Calculated properties

Task: estimate the r²SCAN result for C on Si's site with added H near the interface of nitrided SiO2 on 4H-SiC(11-20) (6.8 Å on the 4H-SiC side of interface 1) (remark: one site in one model; shallow levels aren't counted; the passivant doesn't stay bonded at the defect).
Answer: stable charge with the Fermi level at the VBM of 4H-SiC 1 e and stable charge with the Fermi level at the CBM of 4H-SiC -1 e